First-principles data

2H-tungsten(IV) selenide (P63/mmc), +2% uniaxial strain along [11-20] by PBE+D3(BJ) → lattice constant c 12.75 Å, density 9.399 g/cm³, mean distance to the nearest neighbour 2.531 Å, shortest distance from Se to its first shell of neighbours 2.531 Å, longest distance from Se to its first shell of neighbours 2.546 Å, mean transverse strain -0.343 %; vs expt.: unstrained WSe2 (P63/mmc): density 9.32 g/cm³; unstrained WSe2 (hexagonal, P63/mmc): a = 3.29, c = 12.95 Å
fluorite calcium difluoride, +2.25% shear strain between [001] and [110] by HSEsol → calculated smallest direct gap 9.634 eV; vs expt.: unstrained CaF2 (fluorite, Fm-3m): smallest direct gap 11.7 eV (single crystal, Γ15-Γ1 interband transition, above exciton peak, reflection spectra)
rhombohedral La2Ag4SnGa (R-3m) by DFT-LDA → density 8.824 g/cm³, mean distance to the nearest neighbour 2.926 Å, lattice constant a 4.936 Å, lattice constant c 24.02 Å, mean distance from the Sn site to its 8 nearest neighbours 3.081 Å
SnBr2 (Pnma), -1.2% biaxial strain in the (001) plane by rev-vdW-DF2 → mean electron mass 0.53 m_e